Simulation summary

When a surface Hf atom (bonded to 4 O, and to N of the adsorbate; 0.7 Å below the adsorbate-free surface's top heavy atom) beside intact adsorbed SiMe2(NMe2)2 on pristine monoclinic HfO2(001) (areal coverage of 0.95 per square nanometer) is calculated with PBEsol ΔSCF on r2SCAN+rVV10 geometries (remark: its lab check passed, but had no case like this; the surface is metastable, as it has a lower form; a bond of the surface opens; less sure for a transition metal in a compound), the hafnium 4f7/2 core-electron binding energy shift (ΔCEBE) from the same level in the substrate is 0.15 eV.